Simulation summary

Formula	Symmetry	System	Theory	Result
Nd1 Rh2 Si2	No. 139	neutral Rh vacancy defect (Vac<sub>Rh</sub>), cell size N<sub>atoms</sub> = 25	DFT-PBEsol	mean outward shift of the defect site's first shell of neighbours -0.180 Å; largest shift of a host atom 0.189 Å
Hf3Zr2S10	C2/m	sheet, 2 layers	PBE+D3(BJ)	mean distance to the nearest neighbour 2.546 Å; height between the outermost atoms 8.701 Å; mean spacing of the layers 5.772 Å